First-principles data

| crystal | space group | case | method | result |
|---|---|---|---|---|
| cesium hexafluoroscandate (Cs₃ScF₆) | Fm3̄m, cubic | keeping the Cs₃TbF₆ lattice | B1WC | calculated direct band gap 7.761 eV |
| Li₄Sr₄As₃P | Pm, monoclinic | at p = 1 GPa | HSE03 | calculated direct band gap 1.548 eV |
| PN₂Cl₅ | P1, triclinic | at p = 1.5 GPa | vdW-DF3-opt1 | calculated direct band gap 2.933 eV |
| Ca₂HfGeO₆ | I4/m, tetragonal | - | TASK | calculated direct band gap 5.862 eV |
| Cu₂HgZrS₂Te₂ | C2, monoclinic | under uniaxial strain of -2.25% in the [001] direction | hybrid DFT (HSE06) | calculated direct band gap 1.171 eV; E_strained − E_unstrained 0.915 meV per atom; tension-positive uniaxial stress -0.596 GPa |
| C₈H₈ClNO₆ | P1̄, triclinic | - | HSE06+D3 | calculated direct band gap 4.057 eV |
| Sc₂S₂Te | Immm, orthorhombic | - | rev-vdW-DF2 | calculated direct band gap 1.123 eV |
| carbon tetrafluoride phase II | - | - | DD-PBE0 | calculated direct band gap 17.31 eV |